PET-OMat-S (machine-learned potential) run on Hf2CoNi2Si4 (Imm2), pressurized to 6 GPa finished: mean atomic volume = 14 Å3/atom
PBEsol run on SnNbO3 (Pm-3m) finished: incompressibility = 197 GPa
WC run on HfTaC2 (R-3m), cell parameters taken from TiTaC2 finished: N(E_F) = 0.259 states/eV per atom, average v_F = 8.392 10⁵ m/s
PBE+D3(BJ) run on Ge2CO2 (I-4m2), -1.6% biaxial strain in the (001) plane finished: strain component in the direction normal to (001) = 2.344 %